Computed values

crystal & space group & method & bulk modulus B_0 [GPa] \\
\hline
Sc2RuCd & P4/mmm, #123 & r2SCAN & 94 \\